Calculated properties

α-cristobalite SiO2(101) slab terminated by 4.9 single Si–OH groups per nm² of surface, etch step (*O)SiF3 + HBr(g) → *OH + SiBrF3(g) (HBr breaking the last Si-O back bond; once the site has reacted with 2 HF), 1.63 nm² surface cell | HSE06-D3(BJ)//r²SCAN+rVV10 with a ωB97M-V cluster correction (remark: not checked against measurements; a proton is already shared or passed in the adsorbed state) | E_ads of the reactant (negative if bound): -0.26 eV
amorphous InGaZnO_x (In/Ga/Zn molar ratio 1/1/4), Ga atom (bonded to 4 O; 3.76 Å from the defect) at an O vacancy holding one H (charge -1; as H on metal; the missing O was bonded to 1 Ga and 2 Zn; nearest metals Zn at 1.4 Å, Ga at 1.8 Å, Zn at 2.0 Å, Zn at 3.4 Å and In at 3.6 Å) | DFT-r2SCAN (remark: such values missed their lab check; a learned potential made the glass; it may ionize in a larger cell; metals trap two of the electrons, and in HSE06 such forms are almost never as stable as charge +1) | C_Q (e²qQ/h) of ⁷¹Ga: 12.6 MHz | quadrupolar asymmetry parameter ηQ: 0.67
CH3O on acac-precovered Rh(111) (1.9 acac/nm²), 1.57 nm² cell, acac: acetylacetonate | r²SCAN+rVV10//rev-vdW-DF2 (remark: the same calculation in rev-vdW-DF2 missed its lab check on clean surfaces; the slab's lower magnetic state isn't used; the clean surface's cell may differ in width) | change in adsorbate binding energy from the clean surface (positive = weakened, negative = strengthened): 0.00 eV
amorphous In-Zn mixed oxide with a molar In-to-Zn ratio of 1:3, O atom (bonded to 1 In and 3 Zn; 3.11 Å from the defect) at interstitial H (charge -1; as H on metal; nearest metals In at 1.8 Å, Zn at 2.5 Å, Zn at 2.6 Å, Zn at 2.7 Å and Zn at 3.2 Å) | DFT-r2SCAN (remark: such values missed their lab check; a learned potential made the glass; usually not the lowest form at this charge) | ¹⁷O quadrupolar coupling constant C_Q: -1.80 MHz | quadrupolar asymmetry parameter ηQ: 0.74
bare a-Al2O3 surface, surface O atom (bonded to H and 2 Al; donating an H bond to O; 0.2 Å below the adsorbate-free surface's top heavy atom) beside reacted MeOH (split into CH3O (on Al) and H (on O)), at a coverage of 0.90/nm² | r²SCAN on r²SCAN+rVV10 geometries (remark: one small patch, and a learned potential made the glass; other products may be lower) | Bader effective charge of oxygen in the ground state: -1.54 e | Bader charge on O in the core-hole state, including the charge of the hole: -0.88 e
Hf(NMe2)4 adsorbed on β-Si3N4(10-10) with 4.5 NH2 and 4.5 NH per nm², undissociated, 0.76 molecules/nm² | r²SCAN+rVV10 | shortest interfacial Hf-N bond, adsorbate Hf to substrate N: 2.40 Å | largest adsorption-induced change in Hf-N bond length: 0.144 Å | largest adsorption-induced change in C-H bond length: 0.012 Å
wurtzite aluminum nitride, Y–H complex (Y_Al–H_i), charge +1, Cs symmetry, local vibrational mode: the 2nd highest of 4, a bend or wag of H across its bond to N | DFT-r2SCAN | harmonic wavenumber ν̃: 1014 cm⁻¹
amorphous In-Zn mixed oxide with a molar In-to-Zn ratio of 1:5, O atom (bonded to 4 Zn; 3.08 Å from the defect) at interstitial H (charge -1; as a hydroxyl; nearest metals Zn at 2.0 Å, Zn at 2.3 Å, Zn at 2.5 Å, Zn at 2.5 Å and Zn at 2.8 Å) | LAK on r²SCAN geometries (remark: such values missed their lab check; a learned potential made the glass; it may ionize in a larger cell; metals trap two of the electrons, and in HSE06 such forms are almost never as stable as charge +1) | ¹⁷O quadrupolar coupling constant C_Q: 3.07 MHz
amorphous InGaZnO_x (In/Ga/Zn molar ratio 4/2/3), Zn atom (bonded to 4 O; 4.00 Å from the defect) at an O vacancy with one H 3.5 Å away (charge -1; as H on metal; the missing O was bonded to 3 In and 1 Zn; the metals nearest to the vacant site are In at 1.9 Å, In at 2.2 Å, In at 2.2 Å, In at 2.4 Å and Zn at 2.9 Å) | LAK on r²SCAN geometries (remark: such values missed their lab check; a learned potential made the glass; it may ionize in a larger cell; metals trap two of the electrons, and in HSE06 such forms are almost never as stable as charge +1; the sign means little, as η is near 1) | QCC C_Q for Zn-67: -18.1 MHz
gaseous Rh(CH3CH2O)F5 | PBE0-D3(BJ)//ωB97X-D3(BJ) (remark: spin-contaminated; a ground state's spin is unsure; a species has a lower, rearranged form) | energy of the quartet relative to the doublet: -3.9 kJ/mol
P63mc phase of GaN incorporating 2.7×10²¹ Hf atoms per cm³ in place of 6.25% of its Ga atoms, neutral dopants arranged periodically, fixed undoped r2SCAN cell, without spin-orbit interaction | HSE06 on r²SCAN geometries (remark: not checked against measurements; the Fermi level is uncertain) | electron Fermi energy referenced to the conduction band edge: 1.889 eV
hydroxylated hexagonal La2O3(0001) at a coverage of 10.0 OH per nm², reaction OH* + AcOH → OAc* + H2O (surface group's replacement), 1.20 nm² surface cell | r²SCAN+rVV10 (remark: the product isn't quite the equation's) | zero-point vibrational energy (ZPVE) correction to the reaction energy between separated reactants and separated products: -0.06 eV
beryllium [P6_3/mmc, No. 194], [10-10] tensile deformation with full transverse and shear relaxation | DFT-PBEsol (remark: the same calculation in r2SCAN missed its lab check) | ideal tensile strength (ITS, first local maximum in true stress): 31.7 GPa
amorphous In-Ga-Zn oxide (In:Ga:Zn = 5:1:6), O atom (neighbours In at 2.06 Å (which has 6 O), In at 2.08 Å (5 O), In at 2.14 Å (6 O); 3.62 Å from the defect) at an O vacancy (charge 0; the missing O was bonded to 4 Zn; nearest metals Zn at 1.5 Å, Zn at 1.6 Å, Zn at 1.7 Å, Zn at 2.9 Å and Zn at 3.2 Å), 1 eV broadening, energy scale calibrated to ZnO's measured peak | r²SCAN with a full core hole (remark: not checked against measurements; a learned potential made the glass) | O K-edge XAS peak cross-section (1st of 2 peaks): 1.08 Mb | σ_peak (O K-edge, 2nd of 2 peaks): 0.74 Mb
reaction Mo(C6H6)2* + O* → Mo(cyclo[CCHCHCHCHCH])(C6H6)* + OH* on Mo(110) precovered with 9.1 O per nm², surface cell area 1.75 nm² | harmonic transition-state theory on r²SCAN+rVV10//rev-vdW-DF2 (remark: the same calculation in rev-vdW-DF2 missed its lab check on clean surfaces' barriers; the barrier may be far too high, as the path may not begin at the reactant's lowest pose; may be too fast, as any rise to the separated fragments isn't counted) | lg(kf/s⁻¹) at 200 °C, site-normalised, unit coverages: -4.5 | lg(kf/s⁻¹) at 300 °C, site-normalised, unit coverages: -1.5 | lg(kf/s⁻¹) at 400 °C, site-normalised, unit coverages: 0.7
B in place of Zn at the 180° domain wall on (21-30) in wurtzite ZnO, an IDB* with a kink every 2½ cells, whose step moves those kinks, charge +1, one defect per 89 Å² of wall | PBEsol on r²SCAN+rVV10 geometries (remark: not checked against measurements; uncorrected for its images' field, which can attract the wall) | defect–wall interaction energy, with attraction counted as positive: 0.195 eV | absolute domain-to-domain energy difference of the defect: 0.001 eV